First-principles data

With transition-state theory on rev-vdW-DF2//r2SCAN+rVV10, we obtain for pyridine adsorbed on W (110), bare (in-plane cell area 1.13 nm², pressure of the gas 10 Pa) (remark: this method missed its lab check on desorption) a lg θeq for molecular adsorption at 250 °C, with no reactions considered of 0.0.
With transition-state theory on optB88-vdW//r2SCAN+rVV10, we obtain for trichloro(cyclopentadienyl)hafnium adsorbed on a full inhibitor layer of butanethiol (bound by BuSH → C4H9S* + ½ H2; 5.7 per nm²) on Ru (0001), bare (in-plane cell area 1.57 nm², pressure of the gas 10 Pa) (remark: not checked against measurements; with estimated vibrations) a lg θeq for molecular adsorption at 250 °C, with no reactions considered of -8.6.